Computed values

| crystal | symmetry | system | theory | remark | result |
|---|---|---|---|---|---|
| amorphous multicomponent oxide with In, Ga and Zn cations in a mole ratio of 5:1:6 | - | O atom (bonded to 1 In, 1 Ga and 2 Zn; 3.03 Å from the defect) at an O vacancy holding two H (charge 0; as two H on metals; the missing O was bonded to 4 Zn; nearest metals Zn at 1.9 Å, Zn at 1.9 Å, Zn at 1.9 Å, Zn at 2.2 Å and Ga at 3.5 Å) | r²SCAN | such values missed their lab check; a learned potential made the glass | ¹⁷O NMR quadrupolar coupling parameter C_Q 2.12 MHz; EFG tensor asymmetry 0.82 |
| GaN(0001) at θ(Cl) = 0.75 ML with respect to top-layer Ga | - | reaction Ga(dmae)* + Cl* + Hdmae(g) → Ga(dmae)2* + HCl(g) (dmae = 2-dimethylaminoethoxide) at a top Ga atom (originally bonded to 3 N and 2 Cl), 1.05 nm² cell | r2SCAN+rVV10 | not checked against measurements; a state may be metastable; crowded by its periodic images; the polar slab has an unscreened field | reaction energy of the ligand uptake step 0.44 eV |
| AlHI<sub>2</sub>* → AlHI* + I* step on Al-terminated D0₂₃-ZrAl<sub>3</sub>(110) | - | - | r2SCAN+rVV10//rev-vdW-DF2 | this method puts whole depositions too far uphill | ΔE<sub>rxn</sub> (species adsorbed separately) 0.15 eV |
| monoclinic ZrO2(010) between TiN(001) electrodes with 5.5 more O per nm² | - | Ti atom (bonded to 1 O at 2.05 Å and 5 N at 2.08 to 2.15 Å; bonded to the added O; 4.2 Å into the electrode from the electrode's other outer plane) at interstitial O (2.4 Å into the electrode from the electrode's outer plane) in a stack | r²SCAN | one small model of the interface; includes a wider rearrangement of the stack; atoms move off their sites | Bader charge on Ti in the ground state 1.87 e |
| zinc-blende SiGe | F-43m | Hg<sub>Si</sub>, an ordered alloy, charge -1, spin 1/2, about Cs symmetry, nucleus: Ge with 3 Si at 2.36 to 2.39 Å and 1 Hg at 2.51 Å, 4.1 Å from the atom with the most spin, mean of 2 alike | HSE | sensitive to the k-mesh; the isotropic part lacks core polarization | ⁷³Ge A-tensor principal component with the smallest absolute value -1.08 MHz; ⁷³Ge A-tensor principal component (second largest in magnitude) -1.36 MHz; ⁷³Ge principal hyperfine coupling constant (largest in magnitude) -7.73 MHz |
| hydroxylated α-Al<sub>2</sub>O<sub>3</sub>(0001) surface (15.3 bridging OH nm⁻²) | - | reaction O-Al(OiPr)2* + H2O → O-Al(OH)(OiPr)* + iPrOH (co-reactant's ligand exchange; following O-H* + Al(OiPr)3 → O-Al(OiPr)2* + iPrOH; the grafted Al is bonded to one O and two OH of the surface), 1.37 nm² cell | transition-state theory on r2SCAN+rVV10 | this method missed its lab check on barriers; the products lie above the transition state | decadic logarithm of the rate per available site in 1/s, from the gas phase over the barrier, at 1 Torr and 300 °C 4.9; decadic logarithm of the rate per available site in 1/s, from the gas phase over the barrier, at 1 Torr and 400 °C 4.5; log10(k/s⁻¹) from the adsorbed state at 100 °C 8.7; log10(k/s⁻¹) from the adsorbed state at 200 °C 9.6; log10(k/s⁻¹) from the adsorbed state at 300 °C 10.1; log10(k/s⁻¹) from the adsorbed state at 400 °C 10.5 |
| amorphous multicomponent oxide with In, Ga and Zn cations in a mole ratio of 4:1:1 | - | O atom (bonded to 4 In at 2.12 to 2.26 Å), defect-free, quenched sample 5 | HSE06 on r2SCAN geometries | such values missed their lab check; a learned potential made the glass | ¹⁷O NMR quadrupolar coupling parameter C_Q 2.45 MHz |
| H-terminated Si(111) (one H per top-layer Si atom) | - | C atom (in C2H2F3O2; bonded to H, 2 O and C) of reacted CF3COOH (turned into C2H2F3O2 (with H from the slab, on Si)), coverage 0.87 per nm² | HSE06 ΔSCF on r2SCAN+rVV10 geometries | other products may be lower | C 1s binding energy (referenced to the vacuum level of the adsorbate-free surface, calibrated to one measured line) 293.34 eV |
| SiO<sub>2</sub> | P4<sub>2</sub>/mnm | rutile-type structure, in tension along [110], other stresses relaxed | r²SCAN | this method missed its lab check; in r2SCAN an instability sets in before the peak | ideal strength in tension (first peak of the true stress vs. strain curve) 35.8 GPa; ratio of theoretical strength to Young's modulus (σ<sub>th</sub>/E) 0.061 |
| a single Al adatom on W(110) under 1.5% of biaxial compression | - | - | transition-state theory on r2SCAN+rVV10 | not checked against measurements | adatom hop rate per path along the easy diffusion direction at 25 °C 620 s⁻¹; adatom hop rate per path along the easy diffusion direction at 100 °C 61000 s⁻¹; adatom hop rate per path along the easy diffusion direction at 250 °C 1.1e+07 s⁻¹; adatom hop rate per path along the easy diffusion direction at 400 °C 2.1e+08 s⁻¹ |
| AlN | - | Au<sub>Al</sub>, charge +2, spin 1, about C3v symmetry, nucleus: N with 4 Al at 1.91 to 2.13 Å, 3.03 Å from the atom with the most spin | HSE | - | integrated p spin density inside the atomic PAW sphere 0.018 electrons |
| Si vacancy with added 4 H near the interface of HfO2/SiO2 on Si0.75Ge0.25(001) strained to Si | - | 3.1 Å into the Si0.75Ge0.25 from interface 1, the upper (001) face of Si0.75Ge0.25 against SiO2 | HSE | one site in one model | integrated spin density in charge state 0 0.00 μ_B |
| aqueous species Si(OH)<sub>3</sub>–PH<sub>2</sub> | - | before any attack on the bond shown by the dash | B3LYP-D4/C-PCM | - | Si–P distance to the leaving group 2.250 Å |
| 4H-SiC | - | O<sub>i</sub>, net spin 1 μB at charge -1 and 0 μB at charge -2, in a metastable form at charge -1 | r²SCAN | one charge is never the lowest (negative U); from an extrapolated curve; such barriers missed their lab check, and real ones can be far lower | classical activation energy for hole capture at charge -2, from the CC diagram 0.02 eV |
| free-standing (100) slab of polar orthorhombic (Pca21) HfO<sub>2</sub> with 6 cation layers | - | polar axis c, with 2 × (O replaced by 2 F) on each face per 25 Å² cell | PBEsol on r2SCAN+rVV10 geometries | not checked against measurements; the bare film is only metastable | reaction energy relative to the bare film per O replaced by 2 F, consuming HF and releasing H<sub>2</sub>O (negative if favorable) -2.088 eV |
| Cu at the Σ3 (111)[1-10] symmetric tilt grain boundary in bcc Ta | - | one solute atom per 0.76 nm² | r²SCAN | this method missed its lab check | ΔE<sub>seg</sub> for the most stable segregation site, bulk Ta substitutional reference (negative = attractive) -1.36 eV |
| TiB<sub>2</sub> | P6/mmm | one Cl atom captured by the B monovacancy, Cl next to 3 B and 6 Ti | r²SCAN | - | shortest chlorine-boron distance 2.02 Å; shortest chlorine-titanium distance 2.42 Å; distance from Cl to the nearest ideal B lattice site (vacant) 0.00 Å |
| the aqueous cleavage of the Ge-Ge bond of Ge(GeH3)3-GeH3 (a cluster model of germanium) by F⁻ with NH4⁺ | - | 3 further explicit waters, etchant at 1 mol/L, its parts already together, direct path with no adduct | PBE0-D3(BJ)/SMD//B3LYP-D4 | this method missed its lab check | ΔG(separated reactants → reactant complex) at 25 °C 24.6 kJ mol⁻¹; relative free energy of the post-cleavage intermediate carrying a new group on its center (25 °C, sum of isolated reactants set to zero) 147.0 kJ mol⁻¹; ΔG(separated reactants → TS2) at 25 °C (H transfer) 171.1 kJ mol⁻¹; Gibbs energy ΔG of the post-reactive complex relative to the reactants at infinite separation (25 °C) 87.1 kJ mol⁻¹ |
| unmodified rhodium (111) | - | ordered monolayer of the alcohol C4H10O (R-OH → RO* + ½ H2, R = butyl), 5.36 molecules per nm², 1 per cell | BEEF-vdW on rev-vdW-DF2 geometries | not checked against measurements | monolayer formation energy per molecule from the uncoated substrate and the vapor (negative values favorable) -0.07 eV; work function of the bare surface 5.36 eV |
| Ag solute at the (20-21)[1-210] STGB in hcp Ru | - | 1.39 solute atoms per nm² | GGA-PBEsol | the same calculation in r2SCAN missed its lab check | lowest segregation energy E<sub>seg</sub>,min with respect to the most stable solute site in bulk Ru (negative if bound) -0.97 eV |
| interstitial H near the interfaces of HfO<sub>2</sub> over SiO<sub>2</sub> on Si(001) | - | 0.5 Å into the amorphous SiO2 from interface 4, the lower (001) face of Si against SiO2, bonded to 1 O at charge +1, bonded to 1 Si at charge -1 | r²SCAN | one site in one model; one charge is only metastable; its rebonding leaves an atom further out short of a bond; its depth differs with its charge; the same calculation in HSE06 missed its lab check | ε(0/-1) − E<sub>VBM</sub>, Si -0.39 eV |
| aqueous reaction [TaO(OH)<sub>4</sub>(H<sub>2</sub>O)]⁻ + C<sub>9</sub>H<sub>7</sub>NO → [TaO(C<sub>9</sub>H<sub>6</sub>NO)(OH)<sub>3</sub>]⁻ + 2 H<sub>2</sub>O | - | ligand, in any protonation state: 8-hydroxyquinolinate | ωB97M-V/C-PCM//B3LYP-D4 with no outer waters | not checked against measurements, and ωB97M-V/SMD's mean absolute error on binding constants is 9.3 log units | log K value for the reaction at 25 °C 8.1 |
| F/NH-terminated β-Si<sub>3</sub>N<sub>4</sub>(0001) (6.0 F/nm², 6.0 NH/nm²) | - | etch step (*N)SiF3 + COF2(g) → *N(COF) + SiF4(g) (COF2 breaking the last Si-N back bond; once the site has reacted with 2 HF), 1.50 nm² cell | HSE06-D3(BJ)//r2SCAN+rVV10 | one edge is a state of the slab's back | vacuum-aligned lowest unoccupied level of the product slab, free of gaseous products -2.17 eV |
| rutile GeO<sub>2</sub> | P4<sub>2</sub>/mnm | Zn<sub>Ge</sub>, net spin 1 μB at charge -1 and 0 μB at charge -2 | HSE | such barriers missed their lab check, and real ones can be far lower | classical thermal barrier for electron capture from the 1D configuration-coordinate model, starting charge state -1 1.23 eV; ΔE<sub>b</sub> for e⁻ capture (Marcus), initial charge state -1 1.49 eV; Marcus barrier for hole capture in charge state -2 0.03 eV |
| Si_Mo with an adjacent S vacancy in freestanding single-layer 2H-MoS<sub>2</sub> | - | - | HSE | the spin is unsure; may be a broken-symmetry spin state; such sites, shapes and spins missed their lab check | M<sub>tot</sub> (spin only, q = -2) 0.0 μ_B |
| self-trapped holes (a peroxide at charge +2) in amorphous Ga-Zn oxide (Ga:Zn = 5:1) | - | mean over sites at the top of the valence band | DD-PBE0 | a learned potential made the glass; not checked against measurements, and a related check on crystals missed | transition level (0/2+) below E<sub>c</sub> 3.12 eV; transition level (0/2+) above E<sub>v</sub> 1.62 eV |
| one rhenium atom on an unsupported 1T-phase ZrS<sub>2</sub> monolayer with one sulfur vacancy on the upper side | - | - | rev-vdW-DF2 on r2SCAN+rVV10 geometries | the same calculation in r2SCAN+rVV10 missed its lab check | E<sub>sheet</sub> + E<sub>free</sub> atom − E<sub>sheet</sub>+atom at the most stable site 5.29 eV; transition-state energy for penetration relative to the free atom -3.40 eV; energy at the most stable site relative to an adatom on the pristine sheet -0.50 eV; energy at the through-sheet saddle point with respect to an adatom on the defect-free sheet 1.38 eV |
| bare β-Ga<sub>2</sub>O<sub>3</sub> (010) surface | - | O atom (in ClMoO2; bonded to Mo, and to Ga of the surface) of reacted MoO2Cl2 (split into ClMoO2 (on Ga and O) and Cl (on Ga)), coverage 0.73 per nm² | r2SCAN ΔSCF on r2SCAN+rVV10 geometries | its lab check passed, but had no case like this; the surface is metastable, as it has a lower form; other products may be lower | O 1s binding energy (referenced to the vacuum level of the adsorbate-free surface, calibrated to one measured line) 537.00 eV; XPS chemical shift of O 1s from the substrate component 0.65 eV; initial-state contribution to the O 1s core-level shift relative to the substrate peak 1.05 eV; O 1s final-state shift vs. the substrate line -0.40 eV |
| cubic diamond (C) | - | Cu<sub>i</sub>, charge -2, 1 unpaired electron, no free-carrier scattering | r2SCAN + T-matrix and Boltzmann transport | this method missed its lab check on dopants that give free carriers; leaves out scattering by the defect's spin or reorientation | defect concentration giving Δκ<sub>L</sub>/κ<sub>L</sub>,0 = −10% at room temperature 8.1e+17 cm⁻³; defect concentration giving Δκ<sub>L</sub>/κ<sub>L</sub>,0 = −50% at room temperature 1e+19 cm⁻³ |
| three-pulse thermal ALD process for NiAl with Ni(CO)<sub>4</sub> first, AlI<sub>3</sub> second and H<sub>2</sub> third on Al-terminated NiAl(100) | - | doses: 10 Pa for 2 s then 100 Pa for 10 s then 100 Pa for 10 s, with 5 s purges | a mean-field microkinetic model on r2SCAN+rVV10//rev-vdW-DF2 (worse than guessing on published processes) | this model missed its lab check; growth from the precursor alone may be false; the model has no sink for the precursor's carbon, so any that stays limits growth; saturation is unsure, as dense layers rebuild the surface; unlimited, CVD-like growth from an endless supply of gas, off the film's composition, with solid Al2O3 favoured; not yet steady | net Al deposition per ALD cycle at 400 °C 0.14 atoms/nm²; net Ni deposition per ALD cycle at 400 °C 80 atoms/nm² |
| unsupported (100) thin film of β-phase (C2/m) Ga<sub>2</sub>O<sub>3</sub> with a thickness of 6 cation layers | - | indexed on a 12.2 × 3.0 × 5.8 Å cell, 2×1 cell, bare, doped with 1 Si for Ga and 1 N for O per 35 Å² cell, dopants in the second cation layer | LDA on r2SCAN+rVV10 geometries | the same calculation in r2SCAN+rVV10 missed its lab check | dopant segregation energy referenced to the film's central layers (negative when segregation is favoured) -0.142 eV per Si |
| trigonal YOF | - | Co<sub>Y</sub> | DD-RSH-CAM | - | d<sub>NN</sub>(Co–O) at q = -2 1.96 Å; Co displacement from the ideal lattice site, charge state -2 0.94 Å; d<sub>NN</sub>(Co–O) at q = -4 2.12 Å; Co displacement from the ideal lattice site, charge state -4 1.31 Å |